First-principles data

crystal; method; frequency of the lowest Γ-point optical mode (negative values denote imaginary frequencies) [cm-1]
cubic zirconium(IV) oxide; GGA-PBEsol; 246.7